First-principles data

Compound, Symmetry, System, Theory, Remark, Result
HfPtZn, Cmcm, "(100) facet, film thickness 6.5 Å", vdW-DF-cx, doubtful, average DOS within approximately ±0.2 eV of the Fermi level 0.657 states/eV per atom
Ca₂BiAs, P4/mmm, -, r2SCAN, doubtful, average DOS within approximately ±0.2 eV of the Fermi level 0.373 states/eV per atom; mean Fermi velocity ⟨vF⟩ 9.155 10⁵ m/s
Ba₃Ag₂Sn₂, C2/m, -, r2SCAN+SOC, -, average DOS within approximately ±0.2 eV of the Fermi level 0.568 states/eV per atom
YPd₆Zn₅, Cmmm, "(010) facet, film thickness 6.2 Å", PBEsol, -, average DOS within approximately ±0.2 eV of the Fermi level 0.433 states/eV per atom